Computed values

Q: What does transition-state theory on r2SCAN+rVV10 give for tetrakis(dimethylamido)hafnium adsorbed on a full inhibitor layer of hexanethiol (bound by HexSH → C6H13S* + ½ H2; 5.7 per nm²), less one molecule per cell, on clean ruthenium (0001) surface (supercell area 1.57 nm², p_gas = 10 Pa) (remark: not checked against measurements; with estimated vibrations)?
A: The log10 of the equilibrium fractional coverage by the intact molecule at 250 °C, ignoring reactions is -9.3.

Task: estimate the transition-state theory on HSE06-D3(BJ)//r2SCAN+rVV10 result for H2 adsorbed on amorphous Si3N4 with 4.3 NH2 and 4.3 NH per nm², carrying the product of N-H* + Mo(NMe2)4 → N-Mo(NMe2)3* + HNMe2 (1.16 nm² cell, gas at 10 Pa) (remark: not checked against measurements; one patch of a glass that a learned potential made; the reference surface relaxed to a lower form; the slab has a lower form).
Answer: log10 of the equilibrium fractional coverage by the intact molecule at 250 °C, ignoring reactions -12.6

Q: What does transition-state theory on optB88-vdW//r2SCAN+rVV10 give for tricarbonyl(trimethylenemethane)ruthenium adsorbed on a full inhibitor layer of butanethiol (bound by BuSH → C4H9S* + ½ H2; 6.1 per nm²) on clean copper (111) surface (supercell area 1.48 nm², p_gas = 10 Pa) (remark: not checked against measurements; with estimated vibrations)?
A: The log10 of the equilibrium fractional coverage by the intact molecule at 250 °C, ignoring reactions is -10.3.

Task: estimate the transition-state theory on HSE06-D3(BJ)//r2SCAN+rVV10 result for (cyclopentadienyl)tris(dimethylamido)hafnium adsorbed on dehydrated amorphous SiO2 with 1.4 free OH groups per nm² and strained, exposed Si atoms (supercell area 1.45 nm², p_gas = 10 Pa) (remark: not checked against measurements; one patch of a glass that a learned potential made; the adsorbed molecule has a nearly broken bond; the slab has a lower form).
Answer: log10 of the equilibrium fractional coverage by the intact molecule at 250 °C, ignoring reactions 0.0

Task: estimate the transition-state theory on optB88-vdW//r2SCAN+rVV10 result for MoCl5 adsorbed on a full inhibitor layer of benzenethiol (bound by PhSH → C6H5* + S* + ½ H2; 2.0 per nm²) on clean tungsten (110) surface (supercell area 1.48 nm², p_gas = 10 Pa) (remark: not checked against measurements; the inhibitors move aside, over an unknown barrier; with estimated vibrations).
Answer: log10 of the equilibrium fractional coverage by the intact molecule at 400 °C, ignoring reactions -1.7

Task: estimate the transition-state theory on optB88-vdW//r2SCAN+rVV10 result for MoO2Br2 adsorbed on a full inhibitor layer of acetic acid (bound by AcOH → C2H3O2* + ½ H2; 5.6 per nm²) on clean (100)-oriented TiN surface (supercell area 1.78 nm², p_gas = 10 Pa) (remark: not checked against measurements; the adsorbed precursor is ionized, so this holds only at about one per cell; with estimated vibrations).
Answer: log10 of the equilibrium fractional coverage by the intact molecule at 400 °C, ignoring reactions -7.7

Task: estimate the transition-state theory on rev-vdW-DF2//r2SCAN+rVV10 result for HfCl4 adsorbed on a full inhibitor layer of aniline (bound by aniline → C6H6N* + ½ H2; 2.6 per nm²) on clean molybdenum (110) surface (supercell area 1.54 nm², p_gas = 10 Pa) (remark: not checked against measurements; with estimated vibrations).
Answer: log10 of the equilibrium fractional coverage by the intact molecule at 250 °C, ignoring reactions -8.9

Task: estimate the transition-state theory on r2SCAN+rVV10 result for (cyclopentadienyl)tris(dimethylamido)hafnium adsorbed on a full inhibitor layer of isopropanol (bound by iPrOH + OH* → C3H7O* + H2O; 5.0 per nm²) on a-HfO2 with a surface OH coverage of 6.7 per nm² (supercell area 1.19 nm², p_gas = 10 Pa) (remark: not checked against measurements; one patch of a glass that a learned potential made; with estimated vibrations).
Answer: log10 of the equilibrium fractional coverage by the intact molecule at 250 °C, ignoring reactions -8.7

Task: estimate the transition-state theory on HSE06-D3(BJ)//r2SCAN+rVV10 result for TiCl4 adsorbed on a-Al2O3 with a surface OH coverage of 7.2 per nm² (supercell area 1.11 nm², p_gas = 10 Pa) (remark: not checked against measurements; one patch of a glass that a learned potential made; the slab has a lower form).
Answer: log10 of the equilibrium fractional coverage by the intact molecule at 250 °C, ignoring reactions 0.0